| Crystal | System | Theory | Remark | A_iso(¹H) [MHz] | ¹H anisotropic hyperfine constant b (A∥ = a + 2b) [MHz] | Atomic spin population (Voronoi partitioning) [electrons] | s-orbital spin population in the atom's PAW sphere [electrons] | Local p-channel spin population (PAW-sphere projection) [electrons] |
|---|---|---|---|---|---|---|---|---|
| rock salt MgO | H_i-Sc_Mg associate, charge +1, spin 1/2, about C3v symmetry, nucleus: H with 4 O at 1.74 to 1.98 Å, 3 Mg at 1.88 Å and 1 Sc at 1.93 Å, part of the defect and with the most spin | HSE | this charge is never the stable one | 1069 | 2.34 | 0.458 | 0.273 | 0.002 |